First-principles data

[DD-PBE0 on HSE06 geometries] 4H-SiC in P63mc, Cl on C's site next to Mg on Si's site, 4H polytype, charge 0, spin 1/2, on the hexagonal site of C and the quasi-cubic site of Si, about C1 symmetry: total spin-up minus spin-down population of the C atoms = 0.28 electrons, total spin-up minus spin-down population of the Cl atoms = 0.02 electrons, total spin-up minus spin-down population of the Mg atoms = 0.00 electrons, total spin-up minus spin-down population of the Si atoms = 0.70 electrons